crystal; space group; expt.; functional; result
NaBO2; R-3c, rhombohedral; density 2.46 g/cm³ (298 K); r2SCAN meta-GGA; "ρ 2.54 g/cm^3; cohesive energy of the solid 5.67 eV atom⁻¹"
AgCuZnGaS4; I-4, tetragonal; -; r2SCAN+rVV10; "ρ 4.60 g/cm^3; signed distance to the hull of all other phases (positive above) 51 meV/atom; cohesive energy of the solid 3.62 eV atom⁻¹; total density of states (TDOS) at EF 0.69 per eV per atom"
In5Se2S4; C2/m, monoclinic; -; DFT (PBEsol); "ρ 5.61 g/cm^3; signed distance to the hull of all other phases (positive above) 22 meV/atom; total density of states (TDOS) at EF 0.21 per eV per atom"
MnP-type IrSi; Pnma; density 13.1 g/cm³; r2SCAN meta-GGA; "ρ 12.95 g/cm^3; signed distance to the hull of all other phases (positive above) -28 meV/atom; cohesive energy of the solid 6.61 eV atom⁻¹; total density of states (TDOS) at EF 0.35 per eV per atom"
Mg2Cu3Si; P63/mmc, hexagonal; -; r2SCAN meta-GGA; "ρ 5.29 g/cm^3; signed distance to the hull of all other phases (positive above) -74 meV/atom; cohesive energy of the solid 3.54 eV atom⁻¹; total density of states (TDOS) at EF 0.21 per eV per atom"
ZrCoSb; P-62m, hexagonal; -; r2SCAN meta-GGA; "ρ 8.39 g/cm^3; signed distance to the hull of all other phases (positive above) 292 meV/atom; cohesive energy of the solid 4.79 eV atom⁻¹; total density of states (TDOS) at EF 0.21 per eV per atom"
Co2NbSb; Fm-3m; -; r2SCAN meta-GGA; "ρ 9.53 g/cm^3; signed distance to the hull of all other phases (positive above) 311 meV/atom; cohesive energy of the solid 4.57 eV atom⁻¹; total density of states (TDOS) at EF 0.07 per eV per atom"
Zn2AsN3; Imm2, orthorhombic; -; r2SCAN meta-GGA; "ρ 5.98 g/cm^3; signed distance to the hull of all other phases (positive above) 44 meV/atom; cohesive energy of the solid 3.42 eV atom⁻¹"
MgNi3CoO8; P-1, triclinic; -; r2SCAN+U; ρ 4.89 g/cm^3
AlSi4C4N; Pmn21, orthorhombic; -; r2SCAN+rVV10; "ρ 3.24 g/cm^3; signed distance to the hull of all other phases (positive above) 16 meV/atom; cohesive energy of the solid 6.44 eV atom⁻¹"
Pb3NiNb3SbO13; Cc, monoclinic; -; r2SCAN meta-GGA; "ρ 7.22 g/cm^3; cohesive energy of the solid 5.56 eV atom⁻¹"
Y3O2Cl; P63/mmc, hexagonal; -; r2SCAN meta-GGA; "ρ 5.52 g/cm^3; signed distance to the hull of all other phases (positive above) 305 meV/atom; cohesive energy of the solid 5.71 eV atom⁻¹; total density of states (TDOS) at EF 0.14 per eV per atom"
Ag3Cu8AuO6; C2/m; -; r2SCAN+U; "ρ 7.14 g/cm^3; signed distance to the hull of all other phases (positive above) 110 meV/atom"
Li2Y4Sc2N7; R-3m, rhombohedral; -; r2SCAN meta-GGA; "ρ 4.86 g/cm^3; signed distance to the hull of all other phases (positive above) 97 meV/atom; cohesive energy of the solid 5.70 eV atom⁻¹; total density of states (TDOS) at EF 0.28 per eV per atom"
Ge4SeS7; Cc, monoclinic; -; optB86b-vdW; ρ 3.26 g/cm^3
YAP (YAlO3); -; density 5.35 g/cm³ (orthorhombic perovskite); r2SCAN meta-GGA; "ρ 5.35 g/cm^3; signed distance to the hull of all other phases (positive above) -2 meV/atom; cohesive energy of the solid 6.88 eV atom⁻¹"
Ba5Bi6O18; C2/m, monoclinic; -; r2SCAN meta-GGA; "ρ 7.71 g/cm^3; signed distance to the hull of all other phases (positive above) 9 meV/atom; cohesive energy of the solid 4.42 eV atom⁻¹; total density of states (TDOS) at EF 0.10 per eV per atom"
Cu2TiTa3O11; Cc, monoclinic; -; r2SCAN+U; "ρ 7.25 g/cm^3; signed distance to the hull of all other phases (positive above) 64 meV/atom"
VO2(M1); P21/c; density 4.65 g/cm³ (monoclinic, X-ray density), cohesive energy 5.9241 eV per atom (monoclinic, 0 K); r2SCAN meta-GGA; "ρ 4.72 g/cm^3; signed distance to the hull of all other phases (positive above) 15 meV/atom; cohesive energy of the solid 6.07 eV atom⁻¹; total density of states (TDOS) at EF 0.42 per eV per atom"
Ba2SrCaIn2Sb2O12; P1, triclinic; -; HSE06 hybrid DFT; ρ 6.51 g/cm^3
HfTaPt4; Amm2, orthorhombic; -; r2SCAN meta-GGA; "ρ 19.03 g/cm^3; signed distance to the hull of all other phases (positive above) 17 meV/atom; cohesive energy of the solid 7.15 eV atom⁻¹; total density of states (TDOS) at EF 0.32 per eV per atom"
BaSrBiI; R3m, rhombohedral; -; r2SCAN+rVV10; "ρ 5.40 g/cm^3; signed distance to the hull of all other phases (positive above) 11 meV/atom; cohesive energy of the solid 3.56 eV atom⁻¹"
Na3Pt2; R-3c, rhombohedral; -; r2SCAN meta-GGA; "ρ 7.26 g/cm^3; signed distance to the hull of all other phases (positive above) 31 meV/atom; cohesive energy of the solid 3.15 eV atom⁻¹; total density of states (TDOS) at EF 0.32 per eV per atom"
MgCd2PI3; Pm, monoclinic; -; r2SCAN+rVV10; "ρ 4.46 g/cm^3; signed distance to the hull of all other phases (positive above) 60 meV/atom; cohesive energy of the solid 2.44 eV atom⁻¹"